First-principles data

At the rev-vdW-DF2 level, the band of the rock of CH3 bonded to N (the lower in wavenumber of 2 such; 3 modes per cell) at the reacting site after the step O-H* + Hf(NEtMe)4 → O-Hf(NEtMe)3* + HNEtMe on amorphous SiO$_{2}$ slab bearing 4.1 OH per square nanometer of surface (computational cell 1.5 nm² in area) (remark: such values missed their lab check in r2SCAN+rVV10; one small patch, and a learned potential made the glass; the product may have lower forms) shows a harmonic vibrational frequency (intensity-weighted average) of 1077 1/cm.